Computed values

r2SCAN gives ScNb$_{3}$S$_{6}$ (space group P6$_{3}$22, no. 182) a net moment of 0.00 μB/atom.
r2SCAN gives LiZrAs2 (space group P4/nmm) a net moment of 0.00 μB/atom.
r2SCAN gives Y$_{2}$O$_{3}$ (yttrium(III) oxide) (space group Pbcn, no. 60) a net moment of 0.00 μB/atom.
r2SCAN predicts that Fe$_{2}$InCrSe$_{6}$ (space group C2/m, no. 12) has a net moment of 0.30 μB/atom.